Relaxed structures from a DFT study of phenol adsorbed on Si(111), with one H on each top Si atom

They can include metastable forms and reference structures, such as a clean host or a free molecule. Learned potentials proposed many of the starting structures, and made any amorphous part.

A slab (C6H24OSi54), relaxed in r2SCAN+rVV10 with the first 27 atoms held:
85
Lattice="11.531 0 0 -5.7655 9.9862 0 0 0 31" pbc="T T F"
H 1.922 1.11 5
H 5.766 1.11 5
H 9.609 1.11 5
H 0 4.438 5
H 3.844 4.438 5
H 7.687 4.438 5
H -1.922 7.767 5
H 1.922 7.767 5
H 5.766 7.767 5
Si 1.922 1.11 6.496
Si 5.766 1.11 6.496
Si 9.609 1.11 6.496
Si 0 4.438 6.496
Si 3.844 4.438 6.496
Si 7.687 4.438 6.496
Si -1.922 7.767 6.496
Si 1.922 7.767 6.496
Si 5.766 7.767 6.496
Si 0 0 7.28
Si 3.844 0 7.28
Si 7.687 0 7.28
Si -1.922 3.329 7.28
Si 1.922 3.329 7.28
Si 5.766 3.329 7.28
Si -3.844 6.657 7.28
Si 0 6.657 7.28
Si 3.844 6.657 7.28
Si 0 -0.001 9.631
Si 7.689 0 9.63
Si -1.921 3.328 9.63
Si 1.922 3.329 9.63
Si 5.766 3.328 9.629
Si -3.842 6.659 9.626
Si 0.001 6.656 9.629
Si 3.844 6.656 9.63
Si -1.923 9.985 9.626
Si 0.001 2.218 10.419
Si 3.844 2.215 10.412
Si 7.688 2.218 10.418
Si -1.922 5.547 10.414
Si 1.922 5.548 10.422
Si 5.77 5.549 10.409
Si -3.843 8.876 10.417
Si -0.001 8.876 10.411
Si 3.844 8.875 10.421
Si 0.002 2.217 12.772
Si 3.844 2.218 12.76
Si 7.688 2.219 12.77
Si -1.922 5.546 12.766
Si 1.927 5.541 12.777
Si 5.769 5.548 12.755
Si -3.846 8.877 12.77
Si -0.004 8.879 12.76
Si 3.85 8.874 12.775
Si 1.926 1.11 13.532
Si 5.764 1.11 13.528
Si 9.61 1.109 13.533
Si -0.002 4.438 13.531
Si 3.857 4.433 13.517
Si 7.686 4.439 13.529
Si -1.922 7.766 13.526
Si 1.918 7.767 13.517
Si 5.77 7.759 13.538
H 1.929 1.11 15.028
H 5.761 1.105 15.025
H 9.609 1.109 15.03
H -0.02 4.439 15.027
H 3.894 4.42 15.001
H 7.682 4.443 15.025
H -1.914 7.766 15.023
H 1.886 7.786 15.015
H 5.772 7.753 15.033
H 2.87 7.706 16.929
H 1.474 5.899 16.967
H 1.371 3.436 17.13
C 2.379 5.324 17.137
C 2.326 3.938 17.231
O 3.724 7.331 17.169
C 3.604 5.977 17.258
C 3.483 3.2 17.446
H 3.437 2.12 17.514
C 4.769 5.245 17.477
C 4.701 3.862 17.571
H 5.711 5.773 17.565
H 5.61 3.297 17.736

A slab (C6H24OSi54), relaxed in r2SCAN+rVV10 with the first 27 atoms held:
85
Lattice="11.531 0 0 -5.7655 9.9862 0 0 0 31" pbc="T T F"
H 1.922 1.11 5
H 5.766 1.11 5
H 9.609 1.11 5
H 0 4.438 5
H 3.844 4.438 5
H 7.687 4.438 5
H -1.922 7.767 5
H 1.922 7.767 5
H 5.766 7.767 5
Si 1.922 1.11 6.496
Si 5.766 1.11 6.496
Si 9.609 1.11 6.496
Si 0 4.438 6.496
Si 3.844 4.438 6.496
Si 7.687 4.438 6.496
Si -1.922 7.767 6.496
Si 1.922 7.767 6.496
Si 5.766 7.767 6.496
Si 0 0 7.28
Si 3.844 0 7.28
Si 7.687 0 7.28
Si -1.922 3.329 7.28
Si 1.922 3.329 7.28
Si 5.766 3.329 7.28
Si -3.844 6.657 7.28
Si 0 6.657 7.28
Si 3.844 6.657 7.28
Si 3.845 0 9.631
Si -1.921 3.326 9.625
Si 1.924 3.328 9.629
Si 5.768 3.329 9.628
Si -3.843 6.658 9.629
Si 0.003 6.658 9.63
Si 3.845 6.657 9.63
Si -5.763 9.985 9.63
Si 1.923 9.985 9.63
Si 0.001 2.22 10.411
Si 3.848 2.22 10.413
Si 7.691 2.218 10.414
Si -1.92 5.545 10.407
Si 1.924 5.547 10.417
Si 5.767 5.547 10.416
Si -3.841 8.874 10.42
Si 0.001 8.876 10.421
Si 3.846 8.876 10.419
Si 0.005 2.216 12.758
Si 3.849 2.219 12.762
Si 7.691 2.216 12.764
Si -1.917 5.538 12.755
Si 1.926 5.546 12.77
Si 5.767 5.547 12.768
Si -3.843 8.881 12.773
Si 0.005 8.881 12.776
Si 3.847 8.877 12.773
Si 1.928 1.116 13.523
Si 5.769 1.116 13.536
Si 9.616 1.111 13.53
Si 0.004 4.433 13.525
Si 3.848 4.434 13.531
Si 7.691 4.435 13.524
Si -1.919 7.757 13.511
Si 1.926 7.765 13.534
Si 5.769 7.765 13.534
H 1.917 1.14 15.008
H 5.78 1.126 15.028
H 9.618 1.115 15.027
H -0.003 4.434 15.022
H 3.848 4.433 15.028
H 7.698 4.439 15.021
H -1.924 7.707 15.008
H 1.925 7.762 15.03
H 5.768 7.759 15.03
H -1.171 8.574 16.776
O -1.033 9.504 16.988
H -3.423 8.306 17.058
C 3.522 0.116 17.17
C -3.437 9.383 17.195
C 3.511 1.497 17.348
H 4.45 2.037 17.324
C 1.128 0.064 17.403
H 5.968 9.486 17.42
C 1.108 1.442 17.585
C 2.305 2.151 17.556
H 0.17 1.958 17.745
H 2.302 3.225 17.693

A slab (C6H24OSi54), relaxed in r2SCAN+rVV10 with the first 27 atoms held:
85
Lattice="11.531 0 0 -5.7655 9.9862 0 0 0 31" pbc="T T F"
H 1.922 1.11 5
H 5.766 1.11 5
H 9.609 1.11 5
H 0 4.438 5
H 3.844 4.438 5
H 7.687 4.438 5
H -1.922 7.767 5
H 1.922 7.767 5
H 5.766 7.767 5
Si 1.922 1.11 6.496
Si 5.766 1.11 6.496
Si 9.609 1.11 6.496
Si 0 4.438 6.496
Si 3.844 4.438 6.496
Si 7.687 4.438 6.496
Si -1.922 7.767 6.496
Si 1.922 7.767 6.496
Si 5.766 7.767 6.496
Si 0 0 7.28
Si 3.844 0 7.28
Si 7.687 0 7.28
Si -1.922 3.329 7.28
Si 1.922 3.329 7.28
Si 5.766 3.329 7.28
Si -3.844 6.657 7.28
Si 0 6.657 7.28
Si 3.844 6.657 7.28
Si -0.001 0.002 9.63
Si 3.843 0 9.629
Si 7.687 0 9.63
Si 1.92 3.327 9.63
Si 5.765 3.328 9.629
Si 9.608 3.327 9.63
Si 0 6.658 9.629
Si 3.845 6.657 9.628
Si 7.685 6.655 9.626
Si -0.002 2.221 10.425
Si 3.845 2.22 10.416
Si 7.687 2.218 10.418
Si -1.923 5.548 10.411
Si 1.923 5.548 10.412
Si 5.766 5.546 10.418
Si -3.844 8.873 10.409
Si 0 8.877 10.418
Si 3.844 8.876 10.415
Si -0.002 2.213 12.78
Si 3.841 2.216 12.767
Si 7.688 2.215 12.77
Si 1.926 5.55 12.762
Si 5.765 5.547 12.77
Si -1.926 5.551 12.762
Si -3.846 8.875 12.756
Si -0.001 8.878 12.77
Si 3.845 8.876 12.766
Si 1.923 1.101 13.523
Si 5.763 1.111 13.534
Si 9.606 1.104 13.54
Si 0 4.444 13.512
Si 3.844 4.434 13.53
Si 7.689 4.435 13.529
Si -1.926 7.769 13.527
Si 1.923 7.767 13.527
Si 5.767 7.767 13.529
H 1.938 1.068 15.008
H 5.763 1.11 15.03
H 9.593 1.091 15.033
H 3.843 4.443 15.026
H 7.696 4.438 15.026
H 0.004 4.492 15.01
H -1.93 7.766 15.024
H 1.924 7.761 15.024
H 5.772 7.771 15.025
H -0.659 3.641 16.839
H 1.603 3.911 17.035
O -0.789 2.712 17.06
C 0.427 2.117 17.21
C 1.621 2.835 17.185
H 3.754 2.732 17.334
H 11.035 0.198 17.417
C 0.443 0.737 17.403
C 2.828 2.169 17.358
C 1.656 0.085 17.575
C 2.854 0.793 17.554
H 3.797 0.278 17.687
H -4.103 8.998 17.724

A slab (C6H24OSi54), relaxed in r2SCAN+rVV10 with the first 27 atoms held:
85
Lattice="11.531 0 0 -5.7655 9.9862 0 0 0 31" pbc="T T F"
H 1.922 1.11 5
H 5.766 1.11 5
H 9.609 1.11 5
H 0 4.438 5
H 3.844 4.438 5
H 7.687 4.438 5
H -1.922 7.767 5
H 1.922 7.767 5
H 5.766 7.767 5
Si 1.922 1.11 6.496
Si 5.766 1.11 6.496
Si 9.609 1.11 6.496
Si 0 4.438 6.496
Si 3.844 4.438 6.496
Si 7.687 4.438 6.496
Si -1.922 7.767 6.496
Si 1.922 7.767 6.496
Si 5.766 7.767 6.496
Si 0 0 7.28
Si 3.844 0 7.28
Si 7.687 0 7.28
Si -1.922 3.329 7.28
Si 1.922 3.329 7.28
Si 5.766 3.329 7.28
Si -3.844 6.657 7.28
Si 0 6.657 7.28
Si 3.844 6.657 7.28
Si 0 0 9.629
Si -1.919 3.327 9.63
Si 1.921 3.329 9.631
Si 5.768 3.327 9.629
Si -3.844 6.657 9.625
Si 0.003 6.656 9.63
Si 3.843 6.657 9.629
Si -1.92 9.983 9.629
Si 1.923 9.985 9.63
Si 0.002 2.216 10.422
Si 3.845 2.217 10.412
Si 7.69 2.217 10.418
Si -1.924 5.548 10.407
Si 1.925 5.547 10.423
Si 5.767 5.547 10.412
Si -3.843 8.874 10.413
Si 0.002 8.874 10.418
Si 3.845 8.875 10.418
Si 0.002 2.22 12.775
Si 3.848 2.212 12.762
Si 7.692 2.217 12.771
Si -1.921 5.547 12.752
Si 1.918 5.548 12.778
Si 5.773 5.547 12.762
Si -3.841 8.872 12.764
Si 0.003 8.872 12.77
Si 3.842 8.874 12.77
Si 1.926 1.104 13.526
Si 5.77 1.106 13.528
Si 9.614 1.106 13.536
Si -0.008 4.44 13.526
Si 3.851 4.434 13.512
Si 7.695 4.438 13.527
Si -1.92 7.761 13.527
Si 1.923 7.766 13.542
Si 5.767 7.765 13.527
H 1.947 1.085 15.021
H 5.763 1.11 15.025
H 9.61 1.102 15.032
H 3.889 4.415 15.01
H 7.696 4.444 15.024
H -0.047 4.466 15.01
H -1.922 7.754 15.024
H 1.921 7.77 15.037
H 5.77 7.76 15.024
H 2.555 3.092 16.88
H 3.349 5.234 16.87
H 0.525 1.697 17.076
C 1.595 3.551 17.095
C 0.451 2.77 17.207
O 2.589 5.753 17.157
C 1.507 4.932 17.259
C -0.779 3.355 17.481
C 0.278 5.527 17.539
H 9.863 2.743 17.566
C -0.855 4.735 17.648
H 0.232 6.602 17.66
H -1.809 5.203 17.862
